OsAl in Pm-3m, dissolved Sn, rich limits set by the pure elements or spontaneous vacancies, ignoring other compounds
functional: PBEsol on r2SCAN geometries
remark: the same calculation in r2SCAN missed its lab check; this route is in doubt
equilibrium activation energy Q for diffusion via Os vacancies in the Os-rich limit, measured from its lowest-energy site: 4.48 eV
equilibrium activation energy Q for diffusion via Al vacancies in the Os-rich limit, measured from its lowest-energy site: 5.93 eV
equilibrium activation energy Q for diffusion via Os vacancies in the Al-rich limit, measured from its lowest-energy site: 3.64 eV
equilibrium activation energy Q for diffusion via Al vacancies in the Al-rich limit, measured from its lowest-energy site: 7.91 eV